LaTa2Ge2 in I4/mmm
functional: MACE-MPA-0 (machine-learned potential)
remark: without LO-TO splitting
highest Γ-point phonon frequency: 207 cm-1